formula	space group	case	theory	mean atomic volume [A^3/atom]
Bi2AuAgSr2	P-4m2, #115	+2% uniaxial strain parallel to [100]	r2SCAN	30.7
MoTi2Ge6	C222, #21	-	PBEsol	15.2